First-principles data

RPBE ΔSCF on r2SCAN+rVV10 geometries run on Ru(0001) slab with an ordered (2×2) overlayer of O adatoms in threefold hcp positions (¼ monolayer), O atom (in CH3O; bonded to C, and to 3 Ru of the surface) of the adsorbed product of the step MeOH → OMe* + H* (MeOH dissociates at a bond to H), coverage 0.99 per nm² (remark: not checked against measurements; the product may have lower forms) finished: core-level O 1s binding-energy shift (relative to O bonded to H and C in gaseous MeOH, after adding the adsorbate-free surface's work function) = -2.63 eV
LAK with a full core hole on r2SCAN geometries run on amorphous indium zinc oxide with an atomic In:Zn ratio of 2:1, O atom (neighbours Zn at 2.08 Å (which has 5 O), In at 2.15 Å (6 O), In at 2.20 Å (5 O), In at 2.40 Å (5 O), In at 2.42 Å (6 O)), defect-free, quenched sample 5, 1 eV broadening, energy scale calibrated to ZnO's measured peak (remark: not checked against measurements; a learned potential made the glass) finished: σ_peak (O K-edge absorption, 1st of 4 peaks) = 0.81 Mb, O K-edge absorption cross section at the 2nd of 4 peaks = 0.90 Mb, O K-edge absorption cross section at the 3rd of 4 peaks = 0.77 Mb, O K-edge XAS intensity at the top of peak 4 of 4 (as a cross section) = 0.30 Mb
r2SCAN+rVV10 run on Hf0.25Zr0.75O2:Ba (Pca2₁, 3.12% cation-site substitution, 1.56% of O sites vacant for charge balance), stress-free, one quasi-random Zr24Hf7BaO63 cell, uniform polarization reversal with the polar and spacer layers swapping roles (remark: not checked against measurements) finished: polarization switching barrier = 60.0 meV per formula unit, ΔE(reversed − initial), same dopant site occupancy = 27.5 meV per formula unit, ½ΔP on switching, c-axis component = 48.6 μC/cm2
HISS run on silicon vacancy near the interface of SiO2 with the two polar faces of 4H-SiC in model 3, 5.8 Å into the 4H-SiC from interface 1, the Si face, (0001), of 4H-SiC against SiO2, at a site bonded to 4 C (remark: one site in one model; the defect moves or rebonds away from this site; the same calculation in HSE06 missed its lab check) finished: U_eff = E(q+1) + E(q−1) − 2E(q) at q = -1 = 0.62 eV
DD-r2SCAN run on α-quartz SiO2 (P3221), C on O's site next to interstitial Cu, net spin 1 μB at charge -2 and 0 μB at charge -3, in a metastable form at charge -3 (remark: one charge is never the lowest (negative U); an unsure charge correction; such values missed their lab check) finished: E(q = -2, R_eq of q = -3) − E(q = -2, R_eq of q = -2) = 1.72 eV, S_HR in charge state -2, from the geometry of charge state -3 = 90, effective vibrational energy ħΩ of the charge -2 state along the -2/-3 configuration coordinate = 16 meV, E(q = -3, R_eq of q = -2) − E(q = -3, R_eq of q = -3) = 2.06 eV, S_HR in charge state -3, from the geometry of charge state -2 = 79, effective vibrational energy ħΩ of the charge -3 state along the -2/-3 configuration coordinate = 23 meV
PBEsol run on Ta2Si (I4/mcm), interstitial N next to a vacancy of Ta (remark: not checked against measurements) finished: formation energy above that of the most favorable N site, at the Ta-rich extreme where the formation energy of a native defect falls to zero = 3.78 eV, formation energy above that of the most favorable N site, at the Si-rich extreme where the formation energy of a native defect falls to zero = 1.35 eV, E_f − E_f,min for N sites at mid-range chemical potentials = 2.32 eV
HSE06 on r2SCAN geometries run on amorphous indium zinc oxide with an atomic In:Zn ratio of 5:1, H atom (neighbours Zn at 1.75 Å (which has 3 O), In at 2.20 Å (4 O); nearest O at 2.38 and 2.74 Å) at interstitial H (charge 0; as H on metal; nearest metals Zn at 1.8 Å, In at 2.2 Å, In at 2.8 Å, In at 3.0 Å and Zn at 3.1 Å) (remark: a learned potential made the glass; the structure isn't a minimum in HSE06; this form is never the stable one in HSE06) finished: s-projected atomic spin population (PAW sphere) = 0.212 electrons
DD-r2SCAN run on rutile TiO2 (P42/mnm), Re on Ti's site, net spin 3 μB at charge 0 and 4 μB at charge -1 (remark: the spin is unsure; depends on the cell's size; the host also self-traps holes; such values missed their lab check) finished: vertical transition energy for radiative hole capture, initial charge state -1 = 2.34 eV
PBEsol run on In_5 on clean TaC(100), lowest form found, unreacted with the surface (remark: the same calculation in r2SCAN+rVV10 missed its lab check) finished: energy gain per atom on clustering of isolated adatoms (positive if clustering is favorable) = 0.34 eV, single-atom removal energy, referenced to an isolated adatom on the surface = 0.24 eV, cluster binding energy per atom with respect to atoms in vacuum (> 0 if bound) = 2.83 eV, dissociation energy into adsorbed 3-atom and 2-atom clusters = 0.33 eV
PBE0-D3(BJ)//ωB97X-D3(BJ) run on gas-phase reaction GeH3OCH3 + CH3OH → GeH2(OCH3)2 + H2 (remark: the same calculation in ωB97M-V missed its lab check on activation energies) finished: Δ‡H at 298 K (singlet PES, referenced to separated reactants) = 130.3 kJ mol⁻¹
r2SCAN run on V_O+H near the interface of the HfO2/SiO2/Si(001) stack (model 2), 0.8 Å into the amorphous SiO2 from interface 1, the upper (001) face of Si against SiO2 (remark: one site in one model; shallow levels aren't counted; the passivant doesn't stay bonded at the defect; its depth differs with its charge) finished: equilibrium charge state at E_F = E_VBM of Si = 1 e, thermodynamically stable charge state for E_F at the Si CBM = -1 e
r2SCAN run on As substituting for Si at the coincidence interface of tetragonal MoSi2(110) with bcc Ta(110), one solute atom per 1.06 nm², matched at 3:7 surface cells, rotated by 24.7°, Ta strained by 1.4% and -3.1% (remark: this method missed its lab check; an idealized interface, with no sites tried inside the Ta; the conductor would break within itself first) finished: Δ(2γ_int) per solute atom in the Rice-Wang model, solute on the Ta fracture surface (negative = embrittling) = -1.73 eV, change in work of separation per unit area (solute on the Ta fracture surface) = -0.26 J/m²